Computed values

Within r²SCAN ΔSCF on r²SCAN+rVV10 geometries, an S atom (in SH; bonded to H, and to Si of the surface) of reacted H2S (split into SH (on Si) and H (on Si)) on bare NiSi (010) substrate (Pnma axes, b < a, c) (coverage 0.89 per nm²) (remark: its lab check passed, but had no case like this; the thin slab distorts; the surface is metastable, as it has a lower form; other products may be lower) is found to have a S 2p3/2 core-level binding energy (CLBE, Fermi-level reference, aligned to one measured peak) of 162.07 eV.
Substitutional Mo on the Ta site in anosovite-type tantalum(V) nitride (on the 8f site with 6 N neighbours at a mean 2.09 Å, with the pure elements as reservoirs) was studied in HSE (remark: a hybrid suits this metal reservoir poorly; not checked against measurements), where its formation energy ΔE_f with the Fermi level at the center of the bandgap equals 2.61 eV, its stable charge state q at midgap E_F equals 1 e, its E_form at the VBM (q = +1) equals 1.47 eV, its E_form at the VBM (q = 0) equals 3.14 eV and its E_form at the VBM (q = -1) equals 5.09 eV.
0.781 at.% N-substituted Si (Fd-3m, impurity density 3.9×10²⁰ cm⁻³) (periodic array of neutral dopants, at the undoped r2SCAN lattice, site symmetry 3m, no spin-orbit coupling) was studied in LAK on r²SCAN geometries (remark: not checked against measurements; another form is close in energy, and other methods may prefer it), where its N character at the bottom of the conduction band equals 4.3 % and its energy of the minority-spin conduction band edge relative to the majority-spin edge equals -0.104 eV.
Within PBE0-D3(BJ)/SMD//B3LYP-D4, the aqueous-phase F⁻ attack that cleaves the Si–N bond of the SiN_x model cluster Si(NH2)F2-NH2 (3 further explicit waters, etchant at 1 mol/L, associative path) (remark: this method missed its lab check) is found to have a free energy of the pre-reaction complex with respect to the isolated reactants at 25 °C of 37.4 kJ mol⁻¹, an activation free energy from the separated reactants to the first transition state (Si–O bond formation) at 25 °C of 45.8 kJ mol⁻¹, a Gibbs free energy of the first intermediate (adduct) relative to the separated reactants at 25 °C of 36.1 kJ mol⁻¹, a Gibbs free energy of TS2 (2 H transfers) relative to the separated reactants at 25 °C of 46.3 kJ mol⁻¹, a G(INT2, adduct) − G(separated reactants) at 25 °C of 22.1 kJ mol⁻¹ and a free energy of adduct intermediate IM3 with respect to the isolated reactants at 25 °C of -11.9 kJ mol⁻¹.